{"compound": "antipolar orthorhombic (Pbca) HfO2 co-doped with 3.12 cat.% Mg and 3.12 cat.% W", "system": "unstressed, disorder represented by a single Hf30MgWO64 quasirandom cell", "method": "r²SCAN+rVV10", "mean Bader charge of Mg [e]": 1.78, "mean Bader charge of Hf [e]": 2.73, "mean Bader charge of W [e]": 3.14, "mean Bader charge of O [e]": -1.36}
{"compound": "monoclinic ZrO2", "space_group": "P21/c", "system": "Nb on Zr's site next to Y on Zr's site, in its lowest form at each charge", "method": "HSEsol", "remark": "the supercell may bias an open shell's anisotropy; not checked against measurements", "lowest principal value of the elastic dipole (positive if it expands the crystal) (charge -1, Fermi level at the valence band top) [eV]": 3.5, "middle principal value of the elastic dipole (positive if it expands the crystal) (charge -1, Fermi level at the valence band top) [eV]": 4.6, "highest principal value of the elastic dipole (positive if it expands the crystal) (charge -1, Fermi level at the valence band top) [eV]": 8.9}
{"compound": "hydroxylated anatase TiO2(001) at a terminal OH coverage of 4.7 nm⁻²", "system": "surface Ti atom (bonded to 5 O, and to O of the adsorbate; 1.6 Å below the adsorbate-free surface's top heavy atom) beside intact adsorbed H2O2, coverage 0.78 × 10¹⁴ cm⁻²", "method": "HSE06 ΔSCF on r²SCAN+rVV10 geometries", "remark": "the real surface's full reconstruction is left out; less sure for a transition metal in a compound", "core-level Ti 2p3/2 binding-energy shift (relative to the substrate's own line) [eV]": -0.06}
{"compound": "the gas-phase ion-pair formation e⁻ + TaCl(NMe2) → TaCl⁻ + NMe2⁺ (rearranged) + e⁻", "method": "PBE0-D3(BJ)//ωB97X-D3(BJ)", "remark": "not checked against measurements; a ground state's spin is unsure", "thermochemical threshold energy at 0 K [eV]": 8.97}
{"compound": "diamond (carbon)", "system": "B(i) center, N↑ − N↓ equivalent to 0 μB at q = +1 and 1 μB at q = 0, higher-lying local minimum at q = +1", "method": "r2SCAN", "remark": "this method missed its lab check", "transition level above valence band (+1/0) [eV]": 0.71, "transition level below conduction band (+1/0) [eV]": 3.65}
{"compound": "wurtzite aluminum nitride", "system": "(Zr(Al) + V(N)) complex, charge +1, spin 1/2, about Cs symmetry, nucleus: Al with 4 N at 1.87 to 1.89 Å, 3.18 Å from the atom with the most spin, mean of 2 alike", "method": "HSE06", "remark": "the isotropic part lacks core polarization", "isotropic ²⁷Al hyperfine coupling a [MHz]": 5.92, "axial ²⁷Al hyperfine coupling b (A∥ = a + 2b) [MHz]": 0.64}
{"compound": "bond-breaking step CH3CH(CH3)OH* → CH3CH(CH3)O* + hydrogen adatom on molybdenum (110) with a preadsorbed CO density of 10.7 nm⁻²", "system": "surface cell area 1.12 nm²", "method": "harmonic transition-state theory on r²SCAN+rVV10//rev-vdW-DF2", "remark": "the same calculation in rev-vdW-DF2 missed its lab check on clean surfaces' barriers; may be too fast, as any rise to the separated fragments isn't counted", "log10 of the forward rate constant in s⁻¹ (200 °C)": 5.1, "log10 of the forward rate constant in s⁻¹ (300 °C)": 6.0, "log10 of the forward rate constant in s⁻¹ (400 °C)": 6.7, "log10 of the reaction probability per collision from the gas (300 °C, if the layer doesn't block it)": -7.7}
{"compound": "hexagonal lanthana", "space_group": "P-3m1", "system": "Mn(La) center, charge -1, spin 5/2, about C3v symmetry, nucleus: Mn with 4 O at 2.08 to 2.15 Å, part of the defect and with the most spin", "method": "r²SCAN on HSE06 geometries", "remark": "transition-metal guests' couplings missed their lab check; the orbital term is left out, and may be large", "isotropic ⁵⁵Mn hyperfine coupling a [MHz]": -79.9, "axial ⁵⁵Mn hyperfine coupling b (A∥ = a + 2b) [MHz]": -1.78}
{"compound": "bilayer of a-Al2O3 on top of a-In3GaZn2O8", "system": "model's 2 O atoms bonded to three Al and one Zn in the amorphous Al2O3 in a stack", "method": "PBEsol on HSE06 geometries", "remark": "atoms' shifts narrowly missed their lab check; one small model of the interface", "mean initial-state O 1s binding-energy shift (relative to the mean line inside the amorphous Al2O3) [eV]": 0.18, "lowest initial-state O 1s binding-energy shift (relative to the mean line inside the amorphous Al2O3) [eV]": 0.17, "highest initial-state O 1s binding-energy shift (relative to the mean line inside the amorphous Al2O3) [eV]": 0.18}
{"compound": "amorphous HfO2 with a surface OH density of 6.7 nm⁻²", "system": "surface O atom (bonded to 2 Hf, and to C of the adsorbate; 2.2 Å below the adsorbate-free surface's top heavy atom) beside intact adsorbed CH2, coverage 0.84 × 10¹⁴ cm⁻²", "method": "r²SCAN on r²SCAN+rVV10 geometries", "remark": "one small patch, and a learned potential made the glass; at best metastable, as a reacted form is lower; a bond of the surface opens", "Bader charge of O (ground state) [e]": -1.20, "Bader charge of O (with the core hole, counting its charge) [e]": -0.72}
{"compound": "trigonal Ni2Al3", "space_group": "P-3m1", "method": "RPBE on rescaled r²SCAN geometries", "remark": "not checked against measurements", "bulk ballistic conductance per area at 300 K (along [10-10]) [×10¹⁵ S/m²]": 0.584}
{"compound": "interstitial Be in organosilicate glass (SiCOH) with a CH3/Si ratio of 2/3", "system": "net charge 0, mean of the cells", "method": "r2SCAN", "remark": "the glass is a bond-switching model", "Bader charge of Be (at the start of migration) [e]": 1.73, "net spin moment (at the start of migration) [μB]": 0.0, "distance from Be to its nearest atom (at the start of migration) [Å]": 1.42, "strain energy of the glass (at the start of migration) [eV]": 7.41}
{"compound": "rock-salt magnesia", "system": "Hg(Mg) center, N↑ − N↓ equivalent to 0 μB at q = 0 and 1 μB at q = -1", "method": "HISS + one-dimensional multiphonon theory with HSE06 coupling", "remark": "near or past the s-wave limit, so it only shows fast capture; such values missed their lab check badly, and real capture can be far faster", "direct multiphonon capture cross-section at 300 K (electron capture at charge 0) [cm²]": 2.6e-13}
{"compound": "hydroxylated α-Al2O3(0001), with 15.3 bridging OH per nm²", "system": "Al atom (in C4H10AlO2; bonded to 2 O, and to 3 O of the surface) of the adsorbed product of the step O-AlMe(OiPr)* + H2O2 → O-Al(OMe)(OiPr)* + H2O (earlier: AlMe2(OiPr) monomer binds at O-H and loses Me as CH4), coverage 0.73 per nm²", "method": "r²SCAN ΔSCF on r²SCAN+rVV10 geometries", "remark": "its lab check passed, but had no case like this; its calibration, in a metal, may not carry over; the product may have lower forms", "core-level Al 2p3/2 binding energy (from the vacuum level of the adsorbate-free surface, calibrated to one measured line) [eV]": 77.65}
{"compound": "bare Ir(111)", "system": "C atom (bonded to 3 H and Al) of intact adsorbed AlMe2(OiPr), coverage 0.98 per nm²", "method": "RPBE ΔSCF on r²SCAN+rVV10 geometries", "remark": "not checked against measurements; partly dissociated, with a bond stretched by over 18%", "core-level C 1s binding-energy shift (relative to C bonded to 3 H and Al in gaseous AlMe2(OiPr), 1.95 Å from its heavy neighbour, after adding the adsorbate-free surface's work function) [eV]": -1.06}
{"compound": "gaseous CF3CH2CF3", "system": "name: 1,1,1,3,3,3-hexafluoropropane", "method": "G0W0@ωB97X-D3(BJ)//ωB97X-D3(BJ)", "binding energy of occupied level 7 (counted from the highest, with levels of like energy grouped) [eV]": 16.9, "binding energy of occupied level 8 (counted from the highest, with levels of like energy grouped) [eV]": 17.3, "binding energy of occupied level 9 (counted from the highest, with levels of like energy grouped) [eV]": 17.7, "binding energy of occupied level 10 (counted from the highest, with levels of like energy grouped) [eV]": 18.8}
{"compound": "a single Pd adatom at a B step (with a triangular microfacet) of Au(111)", "method": "r²SCAN+rVV10", "energy at the step's foot relative to the terrace [eV]": -0.865}
{"compound": "amorphous In-Ga-O with In:Ga = 2:1", "system": "O atom (bonded to 2 In and 2 Ga; 2.85 Å from the defect) at an O vacancy holding two H (charge +2; as one H on metal and a hydroxyl; the missing O was bonded to 2 In and 2 Ga; nearest metals Ga at 1.9 Å, In at 2.2 Å, In at 2.3 Å, Ga at 3.3 Å and Ga at 3.5 Å)", "method": "HSE06 on r²SCAN geometries", "remark": "such values missed their lab check; a learned potential made the glass", "quadrupole coupling C_Q of ¹⁷O [MHz]": -2.32}
{"compound": "amorphous In-Zn oxide (In:Zn = 2:1)", "system": "O atom (bonded to 3 In; 2.77 Å from the defect) at an O vacancy holding two H (charge 0; as two H on metals; the missing O was bonded to 3 In and 1 Zn; nearest metals In at 2.0 Å, In at 2.1 Å, In at 2.4 Å, Zn at 2.7 Å and In at 3.3 Å)", "method": "LAK on r²SCAN geometries", "remark": "such values missed their lab check; a learned potential made the glass", "quadrupole coupling C_Q of ¹⁷O [MHz]": 4.46}
{"compound": "near-interface N dangling bond back-bonded to two Si for Si3N4 on Si(001)", "system": "0.0 Å into the Si from interface 2, total charge -1, reaction: N-H + H in a bond of the channel → bare N + H2", "method": "HSE06 + transition-state theory with a kT/h prefactor", "remark": "one path at one site in one model; the bonds that change differ from those named; not checked against measurements", "log10 of the zero-point-corrected forward rate per second (at 125 °C)": -2.0, "log10 of the zero-point-corrected forward rate per second (at 400 °C)": 4.3}
{"compound": "missing C atom near the SiO2/4H-SiC(11-20) interface", "system": "4-fold Si-coordinated site in 4H-SiC, 5.3 Å away from interface 1", "method": "HSE06", "remark": "one site in one model; shallow levels aren't counted", "stable charge with the Fermi level at the VBM of 4H-SiC [e]": 2, "stable charge with the Fermi level at the CBM of 4H-SiC [e]": -2}
{"compound": "hydrolytic cleavage of the germanium–oxygen bond of the GeO2 model compound Ge(OH)3-OGe(OH)3 by H2O in an aqueous medium", "system": "associative reaction in pure water with 6 more waters included explicitly, alternative to the lowest route found", "method": "r²SCAN-D4/SMD//B3LYP-D4", "remark": "this method missed its lab check", "Gibbs energy barrier at 25 °C (largest rise from the reactants or any minimum reached first) [kJ/mol]": 30.1}
{"compound": "amorphous In-Ga-Zn oxide (In:Ga:Zn = 2:1:3)", "system": "O atom (bonded to 2 Ga and 1 Zn; 3.11 Å from the defect) at an O vacancy holding two H (charge +2; as one H on metal and a hydroxyl; the missing O was bonded to 2 In and 2 Zn; nearest metals In at 2.1 Å, In at 2.2 Å, Zn at 2.6 Å, Zn at 3.1 Å and Zn at 3.2 Å)", "method": "r2SCAN", "remark": "not checked against measurements; a learned potential made the glass; without the cell's charged background, about 0.2 eV higher per unit of positive charge; with the core hole its sign may differ", "initial-state O 1s binding-energy shift (relative to its element's mean in the defect-free film) [eV]": 0.41, "initial-state O 1s binding-energy shift (relative to the same atom without the defect) [eV]": 0.23}
{"compound": "wurtzite beryllia", "space_group": "P6_3mc", "system": "F(O) center, N↑ − N↓ equivalent to 1 μB at q = 0 and 0 μB at q = -1", "method": "DD-r²SCAN", "remark": "one charge is never the lowest (negative U)", "mass-weighted displacement ΔQ between the charge states (0/-1) [amu^½ Å]": 3.15, "largest displacement of an atom between the charge states (0/-1) [Å]": 0.55}
{"compound": "α-cristobalite SiO2(101) with 4.9 single silanols per nm²", "system": "reaction O-InEt2* + NH3 → O-InEt(NH2)* + C2H6 (co-reactant's ligand exchange; following O-H* + InEt3 → O-InEt2* + C2H6; the grafted In is bonded to one O and one OH of the surface), 1.63 nm² cell", "method": "r²SCAN+rVV10", "highest occupied level of the slab (after the step, with any gaseous product gone, relative to vacuum) [eV]": -6.27, "lowest unoccupied level of the slab (after the step, with any gaseous product gone, relative to vacuum) [eV]": -1.35, "change in the cell's outward dipole (after the step, with any gaseous product gone, from the surface before the step) [e Å]": 0.25}
{"compound": "GaSb (F-43m) at a substitutional Y doping level of 5.5×10²⁰ cm⁻³ (Ga-site dopant fraction x = 3.12%)", "system": "neutral dopant superlattice, lattice fixed at the undoped r2SCAN+rVV10 value, 3m site, without SOC", "method": "r2SCAN", "remark": "not checked against measurements; another form is close in energy, and other methods may prefer it", "mean energy of the Y d level in the conduction band (above the valence band edge) [eV]": 1.04, "bottom of the Y d level in the conduction band (above the valence band edge) [eV]": 0.84, "top of the Y d level in the conduction band (above the valence band edge) [eV]": 1.15, "filling of the Y d level in the conduction band [%]": 0.0, "share on Y of the Y d level in the conduction band [%]": 30}
{"compound": "Rh", "space_group": "Fm-3m", "system": "solute Ag on the (111) surface, unreconstructed, with the B step (close-packed, with a triangular microfacet), on the vicinal (332) surface with terraces 12.3 Å wide, one Ag per 8.0 Å of step", "method": "RPBE on rescaled PBEsol geometries", "remark": "the same calculation in r2SCAN+rVV10 missed its lab check", "binding energy to the step (from its best terrace site to its best step site, positive if it gathers at steps) [eV]": 0.37, "change in the step energy per length (on moving the Ag from the terrace to the step) [meV/Å]": -45, "log10 of the ratio of its best step site's occupancy to its best terrace site's (dilute Boltzmann estimate at 25 °C)": 6.3, "log10 of the ratio of its best step site's occupancy to its best terrace site's (dilute Boltzmann estimate at 200 °C)": 3.9, "log10 of the ratio of its best step site's occupancy to its best terrace site's (dilute Boltzmann estimate at 400 °C)": 2.8}
{"compound": "bilayer model 2 of a-SiO2 on top of a-InGaZnO4", "system": "In atom (bonded to 6 O at 2.05 to 2.33 Å; 4.0 Å from the defect's centre; 1.7 Å into the amorphous InGaZnO4 from the interface) at N on O's site with added H (charge +5; spin moment 1 μB; 0.9 Å into the amorphous InGaZnO4 from the interface) in a stack", "method": "r²SCAN ΔSCF on HSE06 geometries", "remark": "atoms' shifts narrowly missed their lab check; one small model of the interface; the mean of any spin-split line; includes a wider rearrangement of the stack; an unsure alignment; atoms move off their sites", "core-level In 3d binding-energy shift (relative to the same atom without the defect) [eV]": 1.13}
{"compound": "near-interfacial O_i defect in an a-HfO2/a-Al2O3 stack", "system": "in a-Al2O3, 5.5 Å from interface 1, nearest neighbours 1 Al + 1 O (q = +1) and 3 Al (q = -2), EF at the top of the a-HfO2 valence band, vs. O2 molecules", "method": "r2SCAN", "remark": "one site in one model; not converged with the cell's size; not checked against measurements", "formation energy (charge -2) [eV]": 3.03}
{"compound": "amorphous HfO2 on amorphous In3GaZn2O8", "system": "added N atom (bonded to 2 O at 1.21 to 1.25 Å and 1 In at 2.41 Å; 1.5 Å into the amorphous In3GaZn2O8 from the interface) at an O vacancy with added NH (charge +6; 0.7 Å into the amorphous In3GaZn2O8 from the interface) in a stack", "method": "HSE06", "remark": "one small model of the interface; includes a wider rearrangement of the stack; atoms move off their sites; the passivant doesn't stay bonded at the defect; a lower structure may be missing", "intrinsic-atomic-orbital (IAO) charge of N (ground state) [e]": 0.36}
{"compound": "hexagonal V2AlC (vanadium aluminum carbide)", "space_group": "P6_3/mmc", "system": "Mn(V) center", "method": "optB86b-vdW on r²SCAN geometries", "remark": "not checked against measurements", "solution energy (against bulk Mn and bulk V) [eV]": 0.95}
{"compound": "amorphous In-Ga-O with In:Ga = 3:1", "system": "In atom (bonded to 6 O; 3.49 Å from the defect) at interstitial H (charge +1; as a hydroxyl; nearest metals In at 2.5 Å, In at 2.7 Å, In at 2.9 Å, In at 3.2 Å and In at 3.3 Å)", "method": "r2SCAN", "remark": "not checked against measurements; a learned potential made the glass; without the cell's charged background, about 0.2 eV higher per unit of positive charge; with the core hole its sign may differ", "initial-state In 1s binding-energy shift (relative to its element's mean in the defect-free film) [eV]": 0.01, "initial-state In 1s binding-energy shift (relative to the same atom without the defect) [eV]": -0.04}